| compound | space group | system | theory | remark | result |
|---|---|---|---|---|---|
| TiO2 (anatase, 16 f.u.) with Ti partially replaced by 1 Er and 1 Ta | - | most stable configuration found, fully relaxed cell, P1 symmetry | r²SCAN+rVV10 | not checked against measurements | average Ti bond length 1.948 Å; effective coordination number (ECN) of titanium 5.8; average Ta bond length 1.964 Å; effective coordination number (ECN) of tantalum 6; average Er bond length 2.144 Å; effective coordination number (ECN) of erbium 5.9 |
| hydrolysis of the Si-Si bond in SiH(SiH3)2-SiH3 (a cluster model of silicon) in aqueous solution | - | in neat water with 4 additional explicit waters, direct route without adduct formation | ωB97M-V/SMD//B3LYP-D4 | this method missed its lab check | overall free-energy barrier ΔG‡ (25 °C, largest climb from the reactants or any earlier minimum) 147.0 kJ/mol; lg(k/s⁻¹) per bond from Eyring theory in pure H2O at 25 °C -13.0 |
| lead monosulfide | Fm-3m, cubic | cleavage along the (111) plane, cleaved along a stepped path, lateral cell parameters 8.45 Å, 8.45 Å and 60° | HSE06 on r²SCAN geometries | not checked against measurements; may depend on the slab's thickness; may be of another magnetic state | relaxed cleavage energy (sum over both faces, most stable structure found in r2SCAN) 0.608 J m-2 |
| monoclinic HfO2 | P21/c | Ca on Hf's site next to a vacancy of O, charge +1, spin 1/2, on the O site with 3 Hf at a mean 2.08 Å, about C1 symmetry, nucleus: Hf with 7 O at 2.04 to 2.23 Å, 2.23 Å from the atom with the most spin | HSE06 hybrid DFT | this charge is never the stable one | atomic spin population (Voronoi partitioning) -0.013 electrons; l = 0 projected spin population in the atom's PAW sphere -0.001 electrons; spin-up minus spin-down p occupation in the atom's PAW sphere -0.001 electrons; d-orbital spin population in the atom's PAW sphere -0.012 electrons |
| reaction Al(CH3)* → Al* + CH3* on Al/Co-terminated CoAl(110) precovered with 7.7 Al(CH3) per nm² | - | cell cross-section 0.91 nm^2 | r²SCAN+rVV10//rev-vdW-DF2 | the same calculation in rev-vdW-DF2 missed its lab check on clean surfaces' barriers; the energy of spin polarization is rev-vdW-DF2's; no saddle, and the path may rise further; the slab's lower magnetic state isn't used | proposed-path barrier height above the adsorbed initial state 2.77 eV; peak energy of the proposed pathway relative to the adsorbed products at infinite separation 0.56 eV |
| titanium(III) nitride | Fm-3m, cubic | V_N–C complex, C neighboring 6 Ti, incl. N vacancy formation, μ_C from CH4 with H2 as product, μ_N from pure N | RPBE on rescaled r²SCAN geometries | not checked against measurements | E_sol (no ZPE) 2.50 eV; solution energy E_sol with r²SCAN ZPE 1.98 eV |
| adsorbed AsH3 on rutile SnO2(110) after fluorination to 4.7 terminal plus 4.7 bridging F per nm² | - | coverage 0.78 × 10¹⁴ cm⁻², molecular state | HSE06-D3//r²SCAN+rVV10 | not checked against measurements; depends on the slab's thickness | E_slab+ads − E_slab − E_ads,free -0.38 eV |
| fluorine incorporated in place of oxygen in an amorphous oxide of In, Ga and Zn in the atomic ratio 4:2:3 | - | - | HISS | a learned potential made the glass; not checked against measurements; some of the neutral vacancies are shallow in r2SCAN, and may ionise in a larger cell | standard deviation over sites of the Fermi level, counted upwards from the conduction band minimum, at which the ion takes two electrons and parts into a neutral O vacancy and a distant ion (charge +1) 0.16 eV |
| freestanding Hf0.5Zr0.5O2 membrane with (101) faces and 6 cation layers, derived from the tetragonal P42/nmc polymorph | - | indexed on a 3.6 × 3.6 × 5.2 Å cell, Hf and Zr in alternate planes, with 2 H2O taken up on each face, doped with 2 La for Hf and 1 O vacancy per 45 Å² cell, dopants in the second cation layer at the face with the higher vacuum level before doping | r²SCAN on r²SCAN+rVV10 geometries | the same calculation in r2SCAN+rVV10 missed its lab check; the doped film is only metastable with the dopants in the middle | segregation energy relative to the film center (negative if favorable) -0.094 eV per La |
| an isolated pair of neutral Lu and Hg atoms | - | lowest electronic state found, positive if the Hg end is positive | scalar-relativistic r²SCAN | - | μ at 1.6 Å separation -4.10 D; μ at 1.8 Å separation -0.79 D; μ at 2 Å separation -0.75 D; μ at 2.2 Å separation -0.71 D; μ at 2.4 Å separation -0.73 D; μ at 2.6 Å separation -0.79 D |
| hydroxylated hexagonal La2O3(0001) (10.0 OH/nm²) | - | C atom (in C6H18N3Ti; bonded to 3 H and N; one of 6 alike) of the adsorbed product of the step O-H* + Ti(NMe2)4 → O-Ti(NMe2)3* + HNMe2, adsorption density 0.83 nm⁻² | r²SCAN ΔSCF on r²SCAN+rVV10 geometries | not checked against measurements; one of several forms of this termination; the surface is metastable, as it has a lower form; the product may have lower forms; a little less sure, as it converged slowly | carbon 1s core-level binding-energy shift relative to C bonded to 3 H and N in gaseous Ti[N(CH3)2]4, mean of 8 atoms of this kind -1.53 eV; final-state (screening) part of the C 1s shift (relative to C bonded to 3 H and N in gaseous Ti(NMe2)4, a mean over 8 such atoms) -0.91 eV |
| fluorinated monoclinic ZrO2(-111) surface with 18.0 F atoms per nm² | - | recoil ejection of ZrF from the surface, 15.45 eV kick of the ZrF group as a whole away from the surface along its normal, attached through 3 Zr-O and 4 Zr-F bonds, Zr 1.80 Å below the topmost atom, 1.33 nm² cell at 0 K, one trajectory, fragment = kicked atoms with any co-departing ligands, minus dropped ones | r²SCAN molecular dynamics | - | highest inward force on the departing fragment 5.56 eV/Å; height of the departing fragment above its starting position at the greatest restoring force 1.91 Å |